Calculated properties

rev-vdW-DF2//r²SCAN+rVV10 run on AlMe3 adsorbed on hydroxylated monoclinic HfO2(-111), with 2.3 terminal OH, 2.3 bridging OH and 2.3 H2O per nm², 0.76 intact molecules per nm² (remark: not checked against measurements; a bond of the surface opens) finished: adsorption energy relative to ½ Al2Me6 = -0.87 eV